PET-OMat-S (machine-learned potential) gives Ti on the Ca site (Ti_Ca) in orthorhombic Ca2IrPt3Si4 in C222, orthorhombic (site fraction 1/6) a substitutional energy of 1.38 eV. PBEsol gives Au on the In site (Au_In) in hexagonal YInO3 in P63cm, hexagonal (site fraction 1/6) a substitutional energy of 4.40 eV. r2SCAN predicts that Al substituting for Co in La3CoBi in R-3m (1 in 7) has a substitutional energy of 1.82 eV. PBEsol gives N on the S site (N_S) in NiAs-type NbS (site fraction 1/18) a substitutional energy of 1.00 eV. r2SCAN+SOC predicts that Al on the Zn site (Al_Zn) (site 3 of 3) in monoclinic Mg3Cd2Zn3O8 in Pm, monoclinic (site fraction 1/6) (remark: doubtful: it includes the strain energy of another functional's geometry) has a substitutional energy of -3.37 eV. PBEsol predicts that Cd substituting for Au (next to 6 Ag and 6 Au) in Au7Ag2 in P-31m (1 in 21) (remark: doubtful) has a substitutional energy of -0.20 eV. PET-OMat-S (machine-learned potential) predicts that Bi substituting for Te in 1T-TiTe2 in P-3m1 (1 in 18) (remark: doubtful: it includes the strain energy of another functional's geometry) has a substitutional energy of 1.27 eV. r2SCAN+SOC gives Ag on the Zn site (Ag_Zn) in rhombohedral Sc4Ir2PdZn in R-3m, rhombohedral (site fraction 1/4) (remark: doubtful) a substitutional energy of 0.30 eV. r2SCAN+rVV10 predicts that In on the Pt site (In_Pt) (next to 5 Se and 1 Te) in monoclinic Pt2Se3Te in C2/m, monoclinic (site fraction 1/12) has a substitutional energy of -0.32 eV. HSE06 predicts that Al substituting for Sn (next to 3 S and 3 Se) in Pb3Sn3S4Se2 in P-1 (1 in 9) (remark: doubtful: it includes the strain energy of another functional's geometry) has a substitutional energy of -0.50 eV. r2SCAN+D3(BJ) gives Se on the I site (Se_I) in monoclinic PoSbI in C2/m, monoclinic (site fraction 1/12) a substitutional energy of 1.23 eV. PBEsol gives Cl substituting for S (site 4 of 4) in Cd5ZnS6 in R3 (1 in 12) a substitutional energy of 0.79 eV.